Simulation summary

Task: estimate the HSEsol result for trigonal manganese niobium oxide (Mn$_{4}$Nb$_{2}$O$_{9}$) (#165).
Answer: E$_{f}$ -2.4 eV per atom